First-principles data

| Formula | Symmetry | Theory | V/N [Å³/atom] |
|---|---|---|---|
| CdMg2S5Zn2 | Imm2, No. 44 | r²SCAN+rVV10 | 21.6 |